Calculated properties

Formula & Symmetry & Functional & Result \\
\hline
Rb$_2$KCu$_3$P$_2$ & R-3m & HSE06 & arithmetic mean of the Voigt and Reuss shear moduli 8.33 GPa; Hill-averaged Young's modulus 22.59 GPa; elastic stiffness constant C$_{11}$ 41.20 GPa; elastic stiffness constant C$_{12}$ 13.01 GPa; elastic stiffness constant C$_{13}$ 20.16 GPa; elastic stiffness constant C$_{33}$ 48.30 GPa \\
AlGaPAs & I-4m2 & GFN1-xTB (tight binding) & arithmetic mean of the Voigt and Reuss shear moduli 33.74 GPa; Hill-averaged Young's modulus 88.69 GPa; Voigt-Reuss-Hill Poisson ratio ν$_{VRH}$ 0.314; speed of sound (longitudinal, polycrystalline) 5.133 km s⁻¹; transverse sound velocity v$_t$ of the polycrystalline aggregate 2.672 km s⁻¹; Θ$_D$ (elastic) 341.0 K \\
GaB$_2$P$_2$Sb & P3m1 & PBEsol & arithmetic mean of the Voigt and Reuss shear moduli 81.17 GPa; Hill-averaged Young's modulus 195.0 GPa; elastic stiffness constant C$_{11}$ 218.1 GPa; elastic stiffness constant C$_{12}$ 54.03 GPa; elastic stiffness constant C$_{13}$ 43.68 GPa; elastic stiffness constant C$_{33}$ 262.0 GPa \\
CuI$_2$Cl & P2$_1$/m & SevenNet-l3i5 (machine-learned potential) & arithmetic mean of the Voigt and Reuss shear moduli 4.50 GPa; Hill-averaged Young's modulus 12.13 GPa; max. Γ phonon freq. (computed cell) 177.8 cm⁻¹; Voigt-Reuss-Hill Poisson ratio ν$_{VRH}$ 0.349; speed of sound (longitudinal, polycrystalline) 2.079 km s⁻¹; transverse sound velocity v$_t$ of the polycrystalline aggregate 1.001 km s⁻¹ \\
SrMgPd$_4$Sn$_2$ & R-3m & MACE-MPA-0 (machine-learned potential) & arithmetic mean of the Voigt and Reuss shear moduli 25.60 GPa; Hill-averaged Young's modulus 66.92 GPa; elastic stiffness constant C$_{11}$ 125.2 GPa; elastic stiffness constant C$_{12}$ 66.02 GPa; elastic stiffness constant C$_{13}$ 32.85 GPa; elastic stiffness constant C$_{33}$ 59.87 GPa \\
Y$_5$S$_6$ & C2/m & MACE-MPA-0 (machine-learned potential) & arithmetic mean of the Voigt and Reuss shear moduli 44.43 GPa; Hill-averaged Young's modulus 109.5 GPa; Voigt-Reuss-Hill Poisson ratio ν$_{VRH}$ 0.233; speed of sound (longitudinal, polycrystalline) 5.524 km s⁻¹; transverse sound velocity v$_t$ of the polycrystalline aggregate 3.260 km s⁻¹; Θ$_D$ (elastic) 378.1 K \\
Pd5Au3 & Cmmm & EAM (force field) & arithmetic mean of the Voigt and Reuss shear moduli 38.82 GPa; Hill-averaged Young's modulus 108.6 GPa; max. Γ phonon freq. (computed cell) 179.6 cm⁻¹; Voigt-Reuss-Hill Poisson ratio ν$_{VRH}$ 0.399; speed of sound (longitudinal, polycrystalline) 3.923 km s⁻¹; transverse sound velocity v$_t$ of the polycrystalline aggregate 1.609 km s⁻¹ \\
Au$_6$Ag$_2$In & C2/m & PET-OMAD-S (machine-learned potential) & arithmetic mean of the Voigt and Reuss shear moduli 25.12 GPa; Hill-averaged Young's modulus 71.02 GPa; Voigt-Reuss-Hill Poisson ratio ν$_{VRH}$ 0.413; speed of sound (longitudinal, polycrystalline) 3.245 km s⁻¹; transverse sound velocity v$_t$ of the polycrystalline aggregate 1.246 km s⁻¹; Θ$_D$ (elastic) 162.8 K \\